First-principles data

* tetragonal molybdenum disilicide (space group I4/mmm), S interstitial (S_i), under 1 bar each of H2S and H2, if no compound forms: r2SCAN+rVV10 on rescaled r2SCAN geometries (remark: not checked against measurements) log10 of the equilibrium concentration of dissolved S in atoms per host atom at 100 °C -90.6, log10 of the equilibrium concentration of dissolved S in atoms per host atom at 400 °C -51.3, log10 of the equilibrium concentration of dissolved S in atoms per host atom at 800 °C -33.0
* cubic zirconium mononitride (space group Fm-3m), S interstitial (S_i), S takes a site of N and pushes that atom out, under 1 bar each of H2S and H2, if no compound forms: r2SCAN+rVV10 on rescaled r2SCAN geometries (remark: not checked against measurements; the lowest interstitial has a host atom off its site, which may take a high barrier to reach; in the undisturbed crystal it would dissolve less, bind to vacancies much more strongly and perhaps move faster; the small cell strains the interstitial, raising its energy) log10 of the equilibrium concentration of dissolved S in atoms per host atom at 100 °C -70.9, log10 of the equilibrium concentration of dissolved S in atoms per host atom at 400 °C -40.2, log10 of the equilibrium concentration of dissolved S in atoms per host atom at 800 °C -25.8
* Co (space group P63/mmc), S trapped at a vacancy, ferromagnetic, vacancies in equilibrium, under 1 bar of S2, if no compound forms: r2SCAN on rescaled RPBE geometries (remark: not checked against measurements; this functional tends to overestimate metals' moments) log10 of the equilibrium concentration of dissolved S in atoms per host atom at 100 °C -2.0, log10 of the equilibrium concentration of dissolved S in atoms per host atom at 400 °C -2.5, log10 of the equilibrium concentration of dissolved S in atoms per host atom at 800 °C -2.7